Simulation summary

With r2SCAN, we obtain for a Ga atom (bonded to 4 O at 1.81 to 1.89 Å) in low-density amorphous InGaZnO₄ (4.75 g/cm³) (defect-free, quenched sample 1) (remark: such values missed their lab check; a learned potential made the glass) a quadrupole coupling C_Q of ⁷¹Ga of -15.0 MHz and a field-gradient asymmetry η of 0.77.